DFT results

compound  system  functional  remark  Bader charge of the reacting Hf atom at the transition state [e]  Bader charge of the reacting Cl atom at the transition state [e]
hydroxylated hexagonal La2O3(0001), with 10.0 OH per nm²  reaction O-H* + HfCl4 → O-HfCl3* + HCl, 1.20 nm² cell  r2SCAN+rVV10  other bonds change too; the saddle may be that of another motion; the slab has a lower form; the surface has many forms, and lower ones may exist  2.49  -0.32